cubic gadolinium stannate (Gd2Sn2O7) in Fd-3m by r2SCAN meta-GGA => maximum altermagnetic spin splitting 0.22 eV, average altermagnetic spin splitting 0.032 eV, energy by which the lowest altermagnetic ordering is favored over its best non-AM competitor 0.0 meV per magnetic atom